phenol adsorbed on Si(100)-(2×1), with one OH and one H on each dimer, and every OH on the same side of the row, molecularly adsorbed at 0.85 per nm²; ωB97M-V//r²SCAN+rVV10 (remark: not checked against measurements); E<sub>ads</sub> (negative for stable adsorption): -0.84 eV
SiMe4 adsorbed on hydroxylated monoclinic HfO2(-111), with 2.3 terminal OH, 2.3 bridging OH and 2.3 H2O per nm², coverage 0.76 per nm², intact; rev-vdW-DF2//r²SCAN+rVV10 (remark: not checked against measurements); E<sub>ads</sub> (negative for stable adsorption): -0.41 eV
hexafluorobutadiene adsorbed on a free monolayer of MoS2, molecularly adsorbed at 0.72 per nm²; RPBE-D3//r²SCAN+rVV10 (remark: not checked against measurements); E<sub>ads</sub> (negative for stable adsorption): -0.34 eV
Si(CH<sub>3</sub>)<sub>3</sub>(OC(CH<sub>3</sub>)(CHC(CH<sub>3</sub>)(O))) adsorbate on the (111) surface of nickel; r²SCAN+rVV10//rev-vdW-DF2 (remark: the same calculation in rev-vdW-DF2 missed its lab check); adsorption energy (negative values indicate binding): -2.49 eV; formation energy relative to CH<sub>4</sub>(g), H<sub>2</sub>O(g), SiH<sub>4</sub>(g) and H<sub>2</sub>(g): 3.95 eV